polar orthorhombic (Pca21) HfO2, (011) film at -1% biaxial strain by DFT-LDA (remark: not checked against measurements) → lattice parameter a 5.131 Å, lattice parameter b 4.979 Å, lattice parameter c 4.991 Å
zinc blende GaN with Gd on 41.7% of the cation sites, stress-free, one quasi-random Ga28Gd20N48 cell by r2SCAN+rVV10 (remark: not checked against measurements) → lattice parameter a 4.821 Å